DFT results

Formula & Space group & Case & Method & Result \\
\hline
Ag$_2$B$_2$Te$_2$SSe & C2, no. 5 & - & HSE06 & average bond length from S to its 2 closest atoms 1.912 Å; average bond length from Te to its 2 closest atoms 2.298 Å \\
W2MoCr & Fm-3m & on the lattice of V2MoCr & LDA & calculated electronic band gap 0.00 eV \\